## Cu4(SO4)Te (P4/n)
PET-MAD, harmonic, on a structure that the potential relaxed and DFT didn't results
lowest optical phonon at Γ (negative if imaginary) by a learned potential: 48 cm⁻¹
highest phonon at Γ without the LO shift by a learned potential: 1099 cm⁻¹
lowest phonon among the waves that double the cell (negative if imaginary) by a learned potential: 31 cm⁻¹
most imaginary phonon (negative, or 0 if there is none) by a learned potential: 0 cm⁻¹
top of the phonon spectrum by a learned potential: 1117 cm⁻¹
mean phonon frequency by a learned potential: 329 cm⁻¹

## CaNb4Pd2 (Cmmm)
PET-MAD, harmonic, on a structure that the potential relaxed and DFT didn't results
lowest optical phonon at Γ (negative if imaginary) by a learned potential: 3 cm⁻¹
highest phonon at Γ without the LO shift by a learned potential: 253 cm⁻¹
lowest phonon among the waves that double the cell (negative if imaginary) by a learned potential: -37 cm⁻¹
most imaginary phonon (negative, or 0 if there is none) by a learned potential: -37 cm⁻¹
top of the phonon spectrum by a learned potential: 267 cm⁻¹

## monoclinic SO (P2<sub>1</sub>, monoclinic)
PET-MAD, harmonic, on a structure that the potential relaxed and DFT didn't results
lowest optical phonon at Γ (negative if imaginary) by a learned potential: -25 cm⁻¹
highest phonon at Γ without the LO shift by a learned potential: 1337 cm⁻¹
lowest phonon among the waves that double the cell (negative if imaginary) by a learned potential: -25 cm⁻¹
most imaginary phonon (negative, or 0 if there is none) by a learned potential: -25 cm⁻¹
top of the phonon spectrum by a learned potential: 1337 cm⁻¹

## monoclinic LaAlSiS<sub>5</sub> (P2<sub>1</sub>/c, monoclinic)
PET-MAD, harmonic, on a structure that the potential relaxed and DFT didn't results
lowest optical phonon at Γ (negative if imaginary) by a learned potential: 44 cm⁻¹
highest phonon at Γ without the LO shift by a learned potential: 549 cm⁻¹
lowest phonon among the waves that double the cell (negative if imaginary) by a learned potential: 34 cm⁻¹
most imaginary phonon (negative, or 0 if there is none) by a learned potential: 0 cm⁻¹
top of the phonon spectrum by a learned potential: 570 cm⁻¹
mean phonon frequency by a learned potential: 248 cm⁻¹

## orthorhombic Cu<sub>4</sub>IrO<sub>4</sub> (Immm, orthorhombic)
PET-OMat, harmonic, on a structure that the potential relaxed and DFT didn't results
lowest optical phonon at Γ (negative if imaginary) by a learned potential: 99 cm⁻¹
highest phonon at Γ without the LO shift by a learned potential: 663 cm⁻¹
lowest phonon among the waves that double the cell (negative if imaginary) by a learned potential: 24 cm⁻¹
most imaginary phonon (negative, or 0 if there is none) by a learned potential: 0 cm⁻¹
top of the phonon spectrum by a learned potential: 665 cm⁻¹
mean phonon frequency by a learned potential: 309 cm⁻¹

## tetragonal Fe<sub>5</sub>Pd (P4/nmm, tetragonal)
PET-OMat, harmonic, on a structure that the potential relaxed and DFT didn't results
lowest optical phonon at Γ (negative if imaginary) by a learned potential: 58 cm⁻¹
highest phonon at Γ without the LO shift by a learned potential: 290 cm⁻¹
lowest phonon among the waves that double the cell (negative if imaginary) by a learned potential: 29 cm⁻¹
most imaginary phonon (negative, or 0 if there is none) by a learned potential: 0 cm⁻¹
top of the phonon spectrum by a learned potential: 303 cm⁻¹
mean phonon frequency by a learned potential: 200 cm⁻¹

## orthorhombic Zn<sub>3</sub>RuO<sub>5</sub> (Pmm2, orthorhombic)
PET-OMat, harmonic, on a structure that the potential relaxed and DFT didn't results
lowest optical phonon at Γ (negative if imaginary) by a learned potential: 22 cm⁻¹
highest phonon at Γ without the LO shift by a learned potential: 673 cm⁻¹
lowest phonon among the waves that double the cell (negative if imaginary) by a learned potential: 10 cm⁻¹
most imaginary phonon (negative, or 0 if there is none) by a learned potential: 0 cm⁻¹
top of the phonon spectrum by a learned potential: 673 cm⁻¹
mean phonon frequency by a learned potential: 331 cm⁻¹

## CuTaF8 (P-1)
PET-OMat, harmonic, on a structure that the potential relaxed and DFT didn't results
lowest optical phonon at Γ (negative if imaginary) by a learned potential: 40 cm⁻¹
highest phonon at Γ without the LO shift by a learned potential: 720 cm⁻¹
lowest phonon among the waves that double the cell (negative if imaginary) by a learned potential: 13 cm⁻¹
top of the phonon spectrum by a learned potential: 720 cm⁻¹